Simulation summary

amorphous SiO2 with 4.1 OH per nm², reaction O-H* + MoCl5 → O-MoCl4* + HCl at a full inhibitor layer of butyltrihydroxysilane (bound by Si(nBu)(OH)3 + H* → SiC4H11O2* + H2O; 2.8 per nm²), 1.45 nm² cell, gas at 10 Pa | transition-state theory on r2SCAN+rVV10 (remark: not checked against measurements; one patch of a glass that a learned potential made; the slab has a lower form; with estimated vibrations) | log10 of the net rate per site in s⁻¹, ignoring competing reactions (250 °C): -6.4 | log10 of the net rate per site in s⁻¹, ignoring competing reactions (400 °C): -5.1 | log10 of the net rate per site in s⁻¹, ignoring competing reactions (550 °C): -4.3
amorphous Si3N4 with 4.3 NH2 and 4.3 NH per nm², carrying the product of N-H* + MoF6 → N-MoF5* + HF, reaction MoF5* + H2 → MoHF4* + HF, 1.16 nm² cell, gas at 10 Pa | transition-state theory on r2SCAN+rVV10 (remark: not checked against measurements; its edge-sharing tetrahedra may be unusually reactive; one patch of a glass that a learned potential made; the precursor's own reaction is doubtful; the saddle may be that of another motion; the slab has a lower form) | log10 of the net rate per site in s⁻¹, ignoring competing reactions (150 °C): -13.7 | log10 of the net rate per site in s⁻¹, ignoring competing reactions (250 °C): -10.0 | log10 of the net rate per site in s⁻¹, ignoring competing reactions (350 °C): -7.6 | log10 of the net rate per site in s⁻¹, ignoring competing reactions (450 °C): -5.9
bare W(110) surface, reaction triazole → C2H3N3* (with its ring open; triazole = 1,2,4-triazole), 10 Pa gas pressure, 1.13 nm² cell | transition-state theory on r2SCAN+rVV10 (remark: this method missed its lab check on sticking probabilities; with estimated vibrations) | log10 of the net rate per site in s⁻¹, ignoring competing reactions (150 °C): 4.5 | log10 of the net rate per site in s⁻¹, ignoring competing reactions (250 °C): 4.4 | log10 of the net rate per site in s⁻¹, ignoring competing reactions (350 °C): 4.4 | log10 of the net rate per site in s⁻¹, ignoring competing reactions (450 °C): 4.4
a-Al2O3 (7.2 OH/nm²), reaction [C6H5N]H* + AlMe2(OiPr) → [C6H5N]AlMe(OiPr)* + CH4 (AlMe2(OiPr) = isopropoxodimethylaluminium) at a full inhibitor layer of aniline (bound by aniline + OH* → C6H6N* + H2O; 4.5 per nm²), less one molecule per cell,, 10 Pa gas pressure, 1.11 nm² cell | transition-state theory on ωB97M-V//r2SCAN+rVV10 (remark: not checked against measurements; one patch of a glass that a learned potential made; the slab has a lower form; with estimated vibrations) | log10 of the net rate per site in s⁻¹, ignoring competing reactions (150 °C): -6.4 | log10 of the net rate per site in s⁻¹, ignoring competing reactions (250 °C): -6.3 | log10 of the net rate per site in s⁻¹, ignoring competing reactions (350 °C): -6.2
bare Mo(110) surface, reaction HfCp(OMe)3 → C8H13HfO3* + H* (by C-H scission; HfCp(OMe)3 = (cyclopentadienyl)trimethoxohafnium), 10 Pa gas pressure, 1.12 nm² cell | transition-state theory on rev-vdW-DF2//r2SCAN+rVV10 (remark: this method missed its lab check on sticking probabilities) | log10 of the net rate per site in s⁻¹, ignoring competing reactions (150 °C): 4.1 | log10 of the net rate per site in s⁻¹, ignoring competing reactions (250 °C): 4.1 | log10 of the net rate per site in s⁻¹, ignoring competing reactions (350 °C): 4.1 | log10 of the net rate per site in s⁻¹, ignoring competing reactions (450 °C): 4.0
bare Pt(111), reaction C5H14NSi* + H2O → SiMe3(NMe2) + OH* at a full inhibitor layer of (dimethylamino)trimethylsilane (bound by SiMe3(NMe2) → SiC5H14N* + ½ H2; 1.8 per nm²), 1.67 nm² cell, gas at 10 Pa | transition-state theory on optB88-vdW//r2SCAN+rVV10 (remark: r2SCAN+rVV10 missed its lab check on layers' densities and losses; the loss may only thin the layer) | log10 of the net rate per site in s⁻¹, ignoring competing reactions (150 °C): -12.4 | log10 of the net rate per site in s⁻¹, ignoring competing reactions (250 °C): -9.9 | log10 of the net rate per site in s⁻¹, ignoring competing reactions (350 °C): -8.2 | log10 of the net rate per site in s⁻¹, ignoring competing reactions (450 °C): -6.9
amorphous Si2N2O with 1.7 NH2, 3.4 OH and 3.4 NH per nm², reaction O-H* + MoF6 → O-MoF5* + HF, 1.18 nm² cell, gas at 10 Pa | transition-state theory on HSE06-D3(BJ)//r2SCAN+rVV10 (remark: r2SCAN+rVV10 missed its lab check on sticking probabilities; includes a surface proton's move; its edge-sharing tetrahedra may be unusually reactive; one patch of a glass that a learned potential made; the slab has a lower form) | log10 of the net rate per site in s⁻¹, ignoring competing reactions (150 °C): 2.7 | log10 of the net rate per site in s⁻¹, ignoring competing reactions (250 °C): 1.9 | log10 of the net rate per site in s⁻¹, ignoring competing reactions (350 °C): 1.4 | log10 of the net rate per site in s⁻¹, ignoring competing reactions (450 °C): 1.0
bare Cu(111) surface, reaction C2H5S* + H2 → EtSH + H* at a full inhibitor layer of ethanethiol (bound by EtSH → C2H5S* + ½ H2; 6.1 per nm²), 10 Pa gas pressure, 1.48 nm² cell | transition-state theory on r2SCAN+rVV10 (remark: this method missed its lab check on layers' densities and losses; a higher saddle may lie on the way) | log10 of the net rate per site in s⁻¹, ignoring competing reactions (150 °C): -8.4 | log10 of the net rate per site in s⁻¹, ignoring competing reactions (250 °C): -6.2 | log10 of the net rate per site in s⁻¹, ignoring competing reactions (350 °C): -4.8 | log10 of the net rate per site in s⁻¹, ignoring competing reactions (450 °C): -3.7